| Crystal | Symmetry | System | Theory | Solution energy of O on the C site [eV] | Heat of solution of oxygen on the carbon sublattice at the solubility limit [eV] | Volume change per O atom substituting for C [Å^3] |
|---|---|---|---|---|---|---|
| rhombohedral W3Ta4C6 | R3, rhombohedral | O at infinite dilution | r2SCAN meta-GGA | -2.84 | 1.08 | 0.9 |
| NbWC2 | P63/mmc | dilute O solute | r2SCAN meta-GGA | -2.23 | 1.32 | 2.3 |
| tetragonal NbTaC2 | I41/amd, tetragonal | O at infinite dilution | r2SCAN meta-GGA | -3.13 | 0.74 | 1.5 |